Simulation summary

Calculations on a single Co adatom on Al(111) with Ta in a quarter of its top layer with RPBE (remark: not checked against measurements; the adatom is metastable, as it's lower once it enters or rearranges the surface; functionals disagree on its spin; the added element's arrangement is assumed) yield a surface migration energy by the hopping mechanism, easiest direction of 0.587 eV.

With r2SCAN+rVV10, we obtain for an isolated Mo adatom on monolayer WS2 under 3% biaxial tensile strain (remark: this method missed its lab check on barriers; the adatom is metastable, as it's lower once it enters or rearranges the surface; it may sink or react before it hops; assumes that the spin changes freely along the path) a surface migration energy by the hopping mechanism, easiest direction of 1.262 eV.

Calculations on a single Au adatom on Ir(100) with GGA-PBEsol (remark: the same calculation in r2SCAN+rVV10 missed its lab check on barriers) yield a surface migration energy by the hopping mechanism, easiest direction of 0.647 eV.

Calculations on a single Hf_ad on clean Al2O3(0001) (α phase) with GGA-PBEsol (remark: the same calculation in r2SCAN+rVV10 missed its lab check on barriers; a lower site may have been missed; the adatom is metastable, as it's lower once it enters or rearranges the surface; it may sink or react before it hops) yield a surface migration energy by the hopping mechanism, easiest direction of 1.294 eV.

With HSE06//r2SCAN+rVV10, we obtain for a single Co atom adsorbed on monolayer 1T-ZrS2 (remark: the same calculation in r2SCAN+rVV10 missed its lab check on barriers; the program warned about an electronic state; may depend on the cell and k-mesh; assumes that the spin changes freely along the path) a surface migration energy by the hopping mechanism, easiest direction of 0.524 eV.

Calculations on an Y adatom on Mo(110) with r2SCAN+rVV10 (remark: this method missed its lab check on barriers) yield a surface migration energy by the hopping mechanism, easiest direction of 0.188 eV.

Calculations on the Cu adatom on pseudomorphic 2 ML Ru/Pt(111) with r2SCAN+rVV10 (remark: not checked against measurements; the added element's arrangement is assumed) yield a surface migration energy by the hopping mechanism, easiest direction of 0.130 eV.

Calculations on a single Co adatom on monolayer h-BN under 1.5% of biaxial tension with HSE06//r2SCAN+rVV10 (remark: the same calculation in r2SCAN+rVV10 missed its lab check on barriers) yield a surface migration energy by the hopping mechanism, easiest direction of 0.027 eV.

Calculations on an isolated Sb adatom on H-covered Ru(0001) (1 ML H, fcc sites) with RPBE (remark: the same calculation in r2SCAN+rVV10 missed its lab check on barriers) yield a surface migration energy by the hopping mechanism, easiest direction of 1.032 eV.

Calculations on a single Co adatom on Cu(100) with W in a quarter of its top layer with GGA-PBEsol (remark: not checked against measurements; a lower site may have been missed; the adatom is metastable, as it's lower once it enters or rearranges the surface; the adatom is partly embedded, or the surface buckles under it; the added element's arrangement is assumed) yield a surface migration energy by the hopping mechanism, easiest direction of 0.643 eV and a barrier for replacement of a surface-layer atom by the adatom (exchange process) of 0.643 eV.

Calculations on a Co adatom on Nb(100) with r2SCAN+rVV10 (remark: this method missed its lab check on barriers) yield a surface migration energy by the hopping mechanism, easiest direction of 0.959 eV and a barrier for replacement of a surface-layer atom by the adatom (exchange process) of 1.390 eV.

With rev-vdW-DF2, we obtain for an individual germanium atom adsorbed on Si(111) whose outermost atoms are each terminated by one chlorine atom (remark: the same calculation in r2SCAN+rVV10 missed its lab check on barriers; the adatom is metastable, as it's lower once it enters or rearranges the surface; it may sink or react before it hops) a surface migration energy by the hopping mechanism, easiest direction of 0.626 eV.

With r2SCAN+rVV10, we obtain for a single Co adatom on Ta(110) with Ag in a quarter of its top layer (remark: not checked against measurements; functionals disagree on its spin; the added element's arrangement is assumed) a surface migration energy by the hopping mechanism, easiest direction of 0.761 eV and a barrier for replacement of a surface-layer atom by the adatom (exchange process) of 0.626 eV.

Calculations on a Cl adatom on Re(0001) with GGA-PBEsol (remark: the same calculation in r2SCAN+rVV10 missed its lab check on barriers) yield a surface migration energy by the hopping mechanism, easiest direction of 0.302 eV.

Calculations on a Ni adatom on Au(100) with GGA-PBEsol (remark: the same calculation in r2SCAN+rVV10 missed its lab check on barriers) yield a surface migration energy by the hopping mechanism, easiest direction of 1.172 eV and a barrier for replacement of a surface-layer atom by the adatom (exchange process) of 0.250 eV.

Calculations on a lone Cr ad-atom directly on TaC(100), with no layer in between with rev-vdW-DF2 (remark: the same calculation in r2SCAN+rVV10 missed its lab check on barriers) yield a surface migration energy by the hopping mechanism, easiest direction of 0.320 eV.

With RPBE, we obtain for a N adatom on Rh(100) (remark: the same calculation in r2SCAN+rVV10 missed its lab check on barriers) a surface migration energy by the hopping mechanism, easiest direction of 0.424 eV.

With HSE06//r2SCAN+rVV10, we obtain for a single Ir atom adsorbed on monolayer 1T-HfS2 (remark: the same calculation in r2SCAN+rVV10 missed its lab check on barriers) a surface migration energy by the hopping mechanism, easiest direction of 0.475 eV.

Calculations on a single Au adatom on Ti(0001) under 1.5% of biaxial tension with GGA-PBEsol (remark: not checked against measurements) yield a surface migration energy by the hopping mechanism, easiest direction of 0.111 eV.

Calculations on an isolated Ag adatom on monolayer WSe2 under 1.5% biaxial tensile strain with HSE06//r2SCAN+rVV10 (remark: the same calculation in r2SCAN+rVV10 missed its lab check on barriers) yield a surface migration energy by the hopping mechanism, easiest direction of 0.044 eV.